Computed values

Crystal; Space group; Case; Method; Remark; ΔBE(Zr 3d) vs. defect-free bulk [eV]
monoclinic ZrO2; P2_1/c; N interstitial (N_i), charge +1, atom: Zr with 7 O at 2.07 to 2.33 Å and 1 N at 2.47 Å, 2.5 Å from the defect; HSE06 ΔSCF on r2SCAN geometries; such values missed their lab check, which had only other elements; 0.09